compound  space group  system  theory  density of states within about 0.4 eV of the Fermi level [states/eV per atom]
Ti2Rh  I4/mmm  W substituting for Rh, 1 in 9  r²SCAN+SOC  0.802
Zn4CuNiSe8  F-43m, no. 216  -  PBEsol  0.737